Simulation summary

With r2SCAN+D3(BJ), we obtain for a carbon-for-nitrogen substitution (C<sub>N</sub>) (site 1 of 2) in β-N<sub>4</sub>Si<sub>3</sub> (1 in 24) a computed largest eigenvalue gap in the neighborhood of the Fermi level of 2.815 eV and a computed occupied-unoccupied gap of 1.672 eV. In the lab, undoped N4Si3 (amorphous) shows a band gap of 5.0 eV (approximate value).
Calculations on the (0001) surface of rhombohedral Sb [R-3m] (18.4 Å film) with PBEsol yield an average nearest-neighbor distance of 2.925 angstrom, an extent of the slab's atomic coordinates along the surface normal of 16.32 angstrom and a smallest interatomic separation of 2.924 angstrom.
With PBE, we obtain for Se substituting for N (next to 2 Ru and 4 V) in VRuN [I-4m2] (1 in 10) a DOS near E<sub>F</sub> (about ±0.4 eV) of 0.798 states/eV per atom.
With PBEsol, we obtain for a nitrogen-for-oxygen substitution (N<sub>O</sub>) (site 3 of 3) in Ba<sub>3</sub>O<sub>7</sub>Ti<sub>2</sub> [Fmm2] (1 in 14) a net spin magnetization integrated over the cell of 1 μB and a largest local spin magnetic moment μ<sub>spin</sub> of 0.606 μB.
Calculations on the Bi<sub>2</sub>In<sub>2</sub>Ni<sub>3</sub> (001) surface [C2/m] (5.1 Å film) with PBEsol yield a surface energy σ of 0.82 J/m2.
Calculations on an atomically thin sheet of GaInSeTe [R3m] (1 layer) with HSE06@PBE (remark: doubtful) yield an EA of 4.16 eV.
With MS2, we obtain for a (110)-cut slab of GaN (about 11 Å thick, with Al for the outermost Ga) an ionization potential of 5.55 eV.
With PET-OMAD-S (machine-learned potential), we obtain for Cd substituting for Al in AlCu [R-3m] (1 in 16) an energy of substitution of 0.69 eV.
With PBEsol, we obtain for an aluminum-for-silicon substitution (Al<sub>Si</sub>) (site 2 of 2) in ordered Sn<sub>0.2</sub>Si<sub>0.3</sub>Ge<sub>0.5</sub> [I-4m2] (1 in 9) an a-axis length of 4.071 angstrom, a unit-cell parameter c of 29.19 angstrom, an average distance from the dopant site to its 4 nearest neighbors of 2.485 angstrom and a relative change in volume per atom of 0.684 %.
With PBE+D3, we obtain for a neutral sodium vacancy (V<sub>Na</sub>) in InLi<sub>4</sub>Na<sub>2</sub>Sb [R-3m] (32-atom cell, from the pure elements) (remark: doubtful: it includes the strain energy of another functional's geometry) an E<sub>f</sub> of 0.54 eV.
Calculations on BC<sub>5</sub>Li [Amm2] with BLYP yield a DOS near E<sub>F</sub> (about ±0.4 eV) of 0.024 states/eV per atom.
With PBE+D3, we obtain for an atomically thin sheet of ordered AlSe<sub>0.5</sub>S<sub>0.5</sub> [P6<sub>3</sub>mc] (3 layers) (remark: doubtful) an EA of 4.12 eV.